Simulation summary

Task: estimate the ωB97X-D3(BJ) result for the pre-reactive complex for gas-phase ligand exchange between Nb(CH₃)₃Cl₂ and AlH₃ to form NbH(CH₃)₂Cl₂ and AlH₂(CH₃) (singlet state).
Answer: Al–C distance (bond formed in the reaction) 3.36 angstrom and Al-C Mayer bond order (bond formed by the reaction) 0.00